Computed values

Ge2SSe, sheet
functional: LDA
calculated minimum direct band gap: 1.045 eV

orthorhombic ordered Si0.5Ge0.5 (space group Imm2, orthorhombic)
functional: PBEsol
calculated minimum direct band gap: 0.244 eV

TaSbO5 (space group Pm), +1.6% biaxial strain in the (100) plane
functional: PBE
calculated minimum direct band gap: 1.932 eV

In2SeS (space group P63mc)
functional: HSE06@PBE
calculated minimum direct band gap: 1.222 eV

monoclinic GeSn3Si2N8 (space group C2, monoclinic), +1.5% (001) biaxial strain
functional: HSE06@PBE
calculated minimum direct band gap: 2.415 eV

ZnHgS2 (space group P3m1)
functional: HSE06@PBE
calculated minimum direct band gap: 1.304 eV

rhombohedral ZrSn3S8 (space group R-3m, rhombohedral), (0001) biaxial strain, ε∥ = +1.5%, ε⊥ = 0
functional: PBE
calculated minimum direct band gap: 0.703 eV

hexagonal ZrSiO4 (zirconium orthosilicate) (space group P-6m2, hexagonal)
functional: HSE06
calculated minimum direct band gap: 6.356 eV

PbAs2S4 (space group Pnma), at 3 GPa
functional: HSE06@PBE
calculated minimum direct band gap: 1.405 eV

orthorhombic ordered AlP0.75As0.25 (space group Amm2, orthorhombic)
functional: HSE06@PBE
calculated minimum direct band gap: 2.140 eV

ordered Sb2Se1.5Te1.5, 2D sheet, +3% in-plane biaxial strain
functional: r2SCAN
calculated minimum direct band gap: 1.091 eV

KBiZr2O6 (space group P4/mmm)
functional: HSE06@PBE
calculated minimum direct band gap: 4.061 eV